Computed values

crystal & system & method & remark & result \\
\hline
reaction Ru(tmm)* + O* → Ru(CH2C(CH)CH2)* + OH* on Ru(0001) & tmm: trimethylenemethane & rev-vdW-DF2 & this method puts whole depositions too far uphill & reaction energy (each species adsorbed separately) 0.33 eV \\
clean tungsten (110) surface & reaction MoO2(acac)2 → MoO(acac)2* + O* (MoO2(acac)2 = bis(acetylacetonato)dioxomolybdenum), supercell area of 1.48 nm² & rev-vdW-DF2//r2SCAN+rVV10 & not checked against measurements; a structure isn't fully relaxed; other bonds change too & reaction energy (from the separated reactants to the adsorbed products, with the surface annealed) -6.20 eV \\
elementary step cyclo[CCCH₂CH₂CH(O)CHCH₂CH₂]* + O* -> cyclo[CCCH₂CH₂CCH(O)CH₂CH₂]* + OH* on the Ir(211) surface & - & RPBE//rev-vdW-DF2 & not checked against measurements & reaction energy (each species adsorbed separately) 0.78 eV \\
elementary step SiBrI* + * → SiBr* + I* on C54-TiSi₂(111) with Si termination & - & r2SCAN+rVV10//rev-vdW-DF2 & not checked against measurements & reaction energy (each species adsorbed separately) -0.10 eV \\
reaction Rh(MeCp)(chd)* → Rh(MeCp)* + chd* on Rh(211) & chd: 1,3-cyclohexadiene & r2SCAN+rVV10//rev-vdW-DF2 & this method puts whole depositions too far uphill; the slab's lower magnetic state isn't used & reaction energy (each species adsorbed separately) -2.26 eV \\
reaction Ni(CH₃CH(CH₃)NCHCHNC(CH₃)CH₃)* → Ni* + CH₃CH(CH₃)NCHCHNC(CH₃)CH₃* on Ni/Si-terminated NiSi(111) & - & RPBE//rev-vdW-DF2 & this method puts whole depositions too far uphill; the surface itself rearranges & reaction energy (each species adsorbed separately) -0.44 eV \\
Al(111) with a terrace F coverage of 8.2 nm⁻² & etch step *AlF + *F → AlF2(g) (the Al is an adatom, and takes F from the terrace), cell area 1.10 nm² & RPBE//r2SCAN+rVV10 & not checked against measurements; other bonds change too; the initial surface has a lower form; the open-shell product is less sure & reaction energy (to the separated products) 0.42 eV \\
amorphous Si₃N₄ surface with 4.3 NH₂ nm⁻² and 4.3 NH nm⁻² & reaction N-H* + Ti(NMe2)4 → N-Ti(NMe2)3* + HNMe2 (Ti(NMe2)4 = tetrakis(dimethylamido)titanium) at a full inhibitor layer of acetic acid (bound by AcOH + NH2* → C2H3O2* + NH3; 4.3 per nm²), less one molecule per cell,, supercell area of 1.16 nm² & r2SCAN+rVV10 & not checked against measurements; its edge-sharing tetrahedra may be unusually reactive; one patch of a glass that a learned potential made; the slab has a lower form & reaction energy (from the separated reactants to the adsorbed products) -0.42 eV; reaction energy (from the separated reactants to the separated products) -0.72 eV \\